Simulation summary

Zr2NbRu in P4/mmm, 99Ru Mössbauer spectrum by r2SCAN => Ru isomer shift δ (vs. Ru metal) -0.04 mm/s, e²qQ for Ru -0.16 mm/s, main component Vzz of the EFG tensor at Ru -2.01 ×10²¹ V/m², EFG asymmetry parameter η at the Ru site 0.00